Calculated properties

tetragonal AgBiF4 (P4/mmm) was studied in LAK (remark: doubtful: it includes the strain energy of another functional's geometry), where its E_f equals -2.34 eV atom⁻¹.

tetragonal LiAgMoO4 (I-4) was studied in PBEsol, where its E_f equals -1.64 eV atom⁻¹.

monoclinic K2MgZrS4 (P2/m) was studied in PBEsol, where its E_f equals -1.50 eV atom⁻¹.

CdHgO2 (Pmmn) was studied in mBEEF (remark: doubtful: it includes the strain energy of another functional's geometry), where its E_f equals -0.65 eV atom⁻¹.

orthorhombic Ti3TaMo8 (Immm) was studied in PBEsol, where its E_f equals -0.17 eV atom⁻¹.

tetragonal Y2PdAg (P4/mmm) was studied in r2SCAN+rVV10, where its E_f equals -0.61 eV atom⁻¹.

Within HSE06, orthorhombic Au5Ag6Sn (Immm) (remark: doubtful: it includes the strain energy of another functional's geometry) is found to have an E_f of -0.06 eV atom⁻¹.

trigonal NaLiTiF6 (P312) was studied in SevenNet-0 (machine-learned potential), where its E_f equals -3.18 eV atom⁻¹.

Within LDA, tetragonal BaMgPtGe2 (I-4m2) (remark: doubtful: it includes the strain energy of another functional's geometry) is found to have an E_f of -0.65 eV atom⁻¹.

monoclinic Mg3ZnAl (C2/m) was studied in PBEsol, where its E_f equals 0.02 eV atom⁻¹.

NbTi2Te6 (C2/m) was studied in MS-PBEl (remark: doubtful: it includes the strain energy of another functional's geometry), where its E_f equals -0.62 eV atom⁻¹.

Within r²SCAN, orthorhombic V3PN (Cmcm) is found to have an E_f of -1.06 eV atom⁻¹.

tetragonal LaIr2Al2 (P4/nmm) was studied in HSE06 (remark: doubtful: it includes the strain energy of another functional's geometry), where its E_f equals -1.02 eV atom⁻¹.

Within vdW-DF2, monoclinic Ca3MgB16 (Pm) is found to have an E_f of -0.28 eV atom⁻¹.

tetragonal Hf3RuZn2 (P4/mmm) was studied in N12 (remark: doubtful: it includes the strain energy of another functional's geometry), where its E_f equals -0.37 eV atom⁻¹.

Within vdW-DF2, monoclinic La2NiAgZn (P2_1/m) (remark: doubtful: it includes the strain energy of another functional's geometry) is found to have an E_f of -0.38 eV atom⁻¹.

Within vdW-DF-cx, rhombohedral Ga4Al3N7 (R3m) (remark: doubtful: it includes the strain energy of another functional's geometry) is found to have an E_f of -1.12 eV atom⁻¹.

tetragonal Y4ZnAl (P4/mmm) was studied in r²SCAN, where its E_f equals -0.28 eV atom⁻¹.

Within mBEEF, hexagonal FeNiGe (P-62m) (remark: doubtful: it includes the strain energy of another functional's geometry) is found to have an E_f of -0.22 eV atom⁻¹.

tetragonal Co3IrIn8 (P422) was studied in MACE-MPA-0 (machine-learned potential), where its E_f equals -0.05 eV atom⁻¹.

monoclinic Zr2Ta3Si4 (P2_1/c) was studied in rMS-RPBEl (remark: doubtful: it includes the strain energy of another functional's geometry), where its E_f equals -0.80 eV atom⁻¹.

triclinic AsTeS2 (P1) was studied in SCAN+rVV10 (remark: doubtful: it includes the strain energy of another functional's geometry), where its E_f equals -0.09 eV atom⁻¹.

monoclinic Sc3Zr2Co2 (C2/m) was studied in SevenNet-l3i5 (machine-learned potential), where its E_f equals -0.25 eV atom⁻¹.

Within revTPSS, triclinic Cu2C3S3 (P-1) (remark: doubtful: it includes the strain energy of another functional's geometry) is found to have an E_f of 0.09 eV atom⁻¹.